DFT results

HSE06 run on trigonal SrVAsO₆ [P312, #149] (remark: without LO-TO splitting) finished: maximum zone-center phonon frequency (no LO-TO splitting) = 760 1/cm
r²SCAN run on triclinic Na₃LiH₄Se₄ [P1, #1] (remark: without LO-TO splitting) finished: maximum zone-center phonon frequency (no LO-TO splitting) = 2379 1/cm
PBEsol run on InAlP2 [P-4m2], -1.5% biaxial strain in the (100) plane (remark: without LO-TO splitting) finished: maximum zone-center phonon frequency (no LO-TO splitting) = 430 1/cm
PET-OMat-S (machine-learned potential) run on Pt2CuIn [P4/mmm] (remark: without LO-TO splitting) finished: maximum zone-center phonon frequency (no LO-TO splitting) = 186 1/cm
r²SCAN run on rhombohedral Sc₂GeSe [R3̄m, #166], +3.38% shear, axes [0001] and [11̄00] (remark: without LO-TO splitting) finished: maximum zone-center phonon frequency (no LO-TO splitting) = 264 1/cm
BEEF-vdW run on monoclinic CdZn₂HgSeTe₃ [Cm, #8], ε_biax = +2% in the (001) plane (remark: without LO-TO splitting) finished: maximum zone-center phonon frequency (no LO-TO splitting) = 166 1/cm
MACE-MPA-0 (machine-learned potential) run on cubic antiperovskite Ca₃GeO (remark: without LO-TO splitting) finished: maximum zone-center phonon frequency (no LO-TO splitting) = 317 1/cm
MACE-MPA-0 (machine-learned potential) run on Ba3OTe2 [P-3m1] (remark: without LO-TO splitting) finished: maximum zone-center phonon frequency (no LO-TO splitting) = 270 1/cm
PBEsol run on In3GaAs2Sb2 [Pmm2] (remark: without LO-TO splitting) finished: maximum zone-center phonon frequency (no LO-TO splitting) = 221 1/cm
HSE06 run on CaMn2P2 [P-3m1], -1.5% uniaxial strain along [0001] (remark: doubtful; without LO-TO splitting) finished: maximum zone-center phonon frequency (no LO-TO splitting) = 279 1/cm
HSE03 run on antiperovskite Mn₄N [Pm3̄m, #221] (remark: without LO-TO splitting) finished: maximum zone-center phonon frequency (no LO-TO splitting) = 550 1/cm
PBEsol run on cubic K₂GeH₆ [Fm3̄m, #225] (remark: without LO-TO splitting) finished: maximum zone-center phonon frequency (no LO-TO splitting) = 1651 1/cm
B3LYP run on monoclinic CsAlSe₃ [Cc, #9], ε_biax = +1.6% in the (001) plane (remark: without LO-TO splitting) finished: maximum zone-center phonon frequency (no LO-TO splitting) = 391 1/cm
r²SCAN run on trigonal Ga₂AlN₃ [P3m1, #156], under 10 GPa pressure (remark: without LO-TO splitting) finished: maximum zone-center phonon frequency (no LO-TO splitting) = 811 1/cm
PBEsol run on WIr [P4/mmm] (remark: without LO-TO splitting) finished: maximum zone-center phonon frequency (no LO-TO splitting) = 159 1/cm
r²SCAN run on BeCdSe2 [Pmc21] (remark: without LO-TO splitting) finished: maximum zone-center phonon frequency (no LO-TO splitting) = 513 1/cm